First-principles data

CaSc2In9 [P4/mmm], neutral Ca interstitial, 24-atom cell
functional: DFT-r2SCAN
max. displacement of host atoms: 2.571 angstrom

Mg3Y3AgCuZn [P-6], neutral interstitial Zn (Zn_i), 27-site supercell
functional: DFT-r2SCAN
max. displacement of host atoms: 2.424 angstrom

Zr5Sn3N [P6_3/mcm], neutral Zr vacancy (VZr) (17-fold site), 36-site supercell
functional: DFT-r2SCAN
max. displacement of host atoms: 0.172 angstrom

La3Rh2Pt7 [C2/m], neutral interstitial Rh (Rh_i), 36-site supercell
functional: DFT-r2SCAN
max. displacement of host atoms: 1.364 angstrom

BaIr2O6 [P-31m], neutral interstitial O (O_i), 27-site supercell
functional: DFT-r2SCAN
max. displacement of host atoms: 0.881 angstrom

MgTlF3 fluoroperovskite, neutral Cu interstitial (Cu_i), 40-site supercell
functional: DFT-r2SCAN
max. displacement of host atoms: 0.455 angstrom

SrHf3N4 [P6_3/mmc], neutral interstitial N (N_i), 48-site supercell
functional: DFT-r2SCAN
max. displacement of host atoms: 0.786 angstrom

cubic barium fluoride [Fm-3m], neutral interstitial Ba (Ba_i), 24-site supercell
functional: DFT-HSE06
max. displacement of host atoms: 0.315 angstrom

Sr2YAsO6 [R-3], neutral Li interstitial (Li_i), 30-site supercell
functional: DFT-r2SCAN
max. displacement of host atoms: 0.422 angstrom

Na2AcSbTe4 [P2/m], neutral interstitial Te (Te_i), 32-site supercell
functional: DFT-r2SCAN
max. displacement of host atoms: 0.645 angstrom

MgCd3Hg4Te8 [Pmm2], neutral F interstitial, 32-atom cell
functional: DFT-r2SCAN
max. displacement of host atoms: 0.465 angstrom

Al3P2As [P3m1], neutral H interstitial (H_i), 24-site supercell
functional: DFT-r2SCAN
max. displacement of host atoms: 0.597 angstrom

LaPSe [Pnma], neutral P vacancy, 24-atom cell
functional: DFT-r2SCAN
max. displacement of host atoms: 0.216 angstrom

SrAl2As2 [P6_3/mmc], neutral interstitial Sr (Sr_i), 40-site supercell
functional: DFT-PBEsol
max. displacement of host atoms: 1.214 angstrom

La12Y3In [P4/mmm], neutral In interstitial, 32-atom cell
functional: DFT-r2SCAN
max. displacement of host atoms: 1.326 angstrom

TaOCl2Br [C2/m], neutral Ta vacancy (VTa), 30-site supercell
functional: r2SCAN+D3(BJ)
max. displacement of host atoms: 2.354 angstrom

Mn2Au9Ag [P4/mmm], neutral H interstitial, 24-atom cell
functional: DFT-r2SCAN
remark: not the ground state
max. displacement of host atoms: 0.090 angstrom

Ca2AuGa [Fm-3m], neutral interstitial Ga (Ga_i), 32-site supercell
functional: DFT-r2SCAN
max. displacement of host atoms: 1.294 angstrom

Nb5Ga2Sb [I4/mcm], neutral C interstitial (C_i), 32-site supercell
functional: DFT-r2SCAN
max. displacement of host atoms: 0.066 angstrom

YZr3N4 [Cmmm], neutral H interstitial, 32-atom cell
functional: DFT-r2SCAN
max. displacement of host atoms: 0.155 angstrom

Hf2Ti2N3 [P-1], neutral Ti interstitial, 35-atom cell
functional: DFT-r2SCAN
max. displacement of host atoms: 0.332 angstrom

Tl2InBiBr6 [R3], neutral H interstitial (H_i), 30-site supercell
functional: DFT-PBEsol
max. displacement of host atoms: 1.826 angstrom

Ti6VMoC4 [R3m], neutral interstitial vanadium, 24-site supercell
functional: DFT-r2SCAN
max. displacement of host atoms: 0.445 angstrom

anti-CdCl2-type diyttrium carbide, neutral O interstitial (O_i), 36-site supercell
functional: DFT-r2SCAN
max. displacement of host atoms: 0.139 angstrom

Ti3Si2 [P4/mbm], neutral O interstitial (O_i), 30-site supercell
functional: DFT-r2SCAN
max. displacement of host atoms: 0.209 angstrom

CaMg6Y2 [P-31m], neutral interstitial Mg (Mg_i), 54-site supercell
functional: DFT-r2SCAN
max. displacement of host atoms: 1.579 angstrom

phosphorus [Amm2], neutral Cu interstitial (Cu_i), 24-site supercell
functional: r2SCAN+D3(BJ)
max. displacement of host atoms: 0.237 angstrom

Sr2Mg5In3 [P-4m2], neutral interstitial Sr (Sr_i), 30-site supercell
functional: DFT-r2SCAN
max. displacement of host atoms: 3.658 angstrom

K2ScTlI6 [R3], neutral Tl on the I site (TlI) (site 1 of 2), 30-site supercell
functional: DFT-PBEsol
max. displacement of host atoms: 1.568 angstrom

HfTi3VN5 [Cm], neutral O interstitial (O_i), 30-site supercell
functional: DFT-r2SCAN
max. displacement of host atoms: 0.370 angstrom

InAl3N4 [Pm], neutral N vacancy (site 3 of 8), 32-atom cell
functional: DFT-r2SCAN
max. displacement of host atoms: 0.337 angstrom

Rb2KYF6 [P2_1/c], neutral Xe interstitial (Xe_i), 40-site supercell
functional: DFT-HSE06
max. displacement of host atoms: 2.093 angstrom